At the r²SCAN level, monoclinic Al4Sr5 (space group C2/m, No. 12) shows a real part of the dielectric constant at a wavelength of 633 nm of -4.4 and an imaginary dielectric function ε_2(633 nm) of 14.
According to r²SCAN, rhombohedral Ag12Al5Ca2 (space group R-3m, No. 166) has a real part of the dielectric constant at a wavelength of 633 nm of -18 and an imaginary dielectric function ε_2(633 nm) of 13.
According to r²SCAN, orthorhombic Pt2YZn3 (space group Immm, No. 71) has a real part of the dielectric constant at a wavelength of 633 nm of -7.9 and an imaginary dielectric function ε_2(633 nm) of 15.
According to r²SCAN, rhombohedral Au4BaGaIn2 (space group R-3m, No. 166) has a real part of the dielectric constant at a wavelength of 633 nm of -9.5 and an imaginary dielectric function ε_2(633 nm) of 25.
At the r²SCAN level, orthorhombic AuPt3Th4 (space group Imm2, No. 44) shows a real part of the dielectric constant at a wavelength of 633 nm of -5.6 and an imaginary dielectric function ε_2(633 nm) of 16.
According to r²SCAN, Ir3Zn4 (space group P63/m) has a real part of the dielectric constant at a wavelength of 633 nm of -0.59 and an imaginary dielectric function ε_2(633 nm) of 30.
According to r²SCAN, rhombohedral Al12BaCu6 (space group R-3m, No. 166) has a real part of the dielectric constant at a wavelength of 633 nm of -11 and an imaginary dielectric function ε_2(633 nm) of 34.
According to r²SCAN, Heusler Ag2ErIn has a real part of the dielectric constant at a wavelength of 633 nm of -0.18 and an imaginary dielectric function ε_2(633 nm) of 23.
At the r²SCAN level, monoclinic Au11CuLa (space group C2/m, No. 12) shows a real part of the dielectric constant at a wavelength of 633 nm of -10 and an imaginary dielectric function ε_2(633 nm) of 14.
At the r²SCAN level, MgZnGa6 (space group P4/mmm) shows a real part of the dielectric constant at a wavelength of 633 nm of -56 and an imaginary dielectric function ε_2(633 nm) of 20.
At the r²SCAN level, orthorhombic Ir2Sn3Y3 (space group Cmcm, No. 63) shows a real part of the dielectric constant at a wavelength of 633 nm of 2.7 and an imaginary dielectric function ε_2(633 nm) of 13.
According to r²SCAN, rhombohedral CaCuF6 (space group R-3m, No. 166) has a real part of the dielectric constant at a wavelength of 633 nm of 3.9 and an imaginary dielectric function ε_2(633 nm) of 2.4.